Computed values

With r2SCAN meta-GGA, we obtain for CsCu3S2 in P-3m1 a CBM effective mass of 0.45 m₀.

Calculations on RbNbN2 in R-3m with r2SCAN meta-GGA yield a CBM effective mass of 0.50 m₀.

With vdW-DF-C09, we obtain for monoclinic TiSi3O8 in C2/m (remark: doubtful) a CBM effective mass of 2.29 m₀.

Calculations on CuC5N3H4S in P21 (-0.5% biaxial strain in the (001) plane) with r²SCAN+D3(BJ) (remark: doubtful) yield a CBM effective mass of 6.18 m₀.

Calculations on KScAg4O4 in I-4m2 (at 10 GPa) with mBJ yield a CBM effective mass of 0.55 m₀.

With DFT (PBE), we obtain for Ga2SeS in Pmn21 a CBM effective mass of 0.33 m₀.

With DFT (PBE), we obtain for orthorhombic Li2MnCl4 in Cmmm (remark: doubtful) a CBM effective mass of 1.90 m₀.

Calculations on monoclinic lanthanum yttrium oxide in C2/m (-2% isotropic strain within the (001) plane) with PW91 yield a CBM effective mass of 1.37 m₀.

With DFT-LDA, we obtain for monoclinic MoSeTe in Pm (remark: doubtful) a CBM effective mass of 0.58 m₀.

Calculations on orthorhombic scandium niobate in Cmmm (+2.4% shear deformation between [100] and [001]) with DFT (PBEsol) yield a CBM effective mass of 0.82 m₀.

Calculations on trigonal ordered In0.25Sc0.25Al0.5N in P3m1 (same cell size and shape as InGaAl2N4) with r2SCAN meta-GGA yield a CBM effective mass of 0.34 m₀.

Calculations on MgAl2HfO6 in R32 with DFT (PBEsol) yield a CBM effective mass of 0.48 m₀.

Calculations on ScGaAl2N4 in Pm (+1.5% biaxial strain in the (010) plane) with r2SCAN meta-GGA yield a CBM effective mass of 0.32 m₀.

Calculations on orthorhombic diselenium dibromide in Aea2 (-0.8% isotropic strain within the (010) plane) with rev-vdW-DF2 yield a CBM effective mass of 0.65 m₀.

With GLLB-SC, we obtain for wurtzite AlN in P63mc (+2% uniaxial strain along [0001]) a CBM effective mass of 0.31 m₀.

Calculations on orthorhombic Sr2BiTaO6 in Pmm2 (P = 2 GPa) with DFT (PBEsol) (remark: doubtful) yield a CBM effective mass of 3.32 m₀.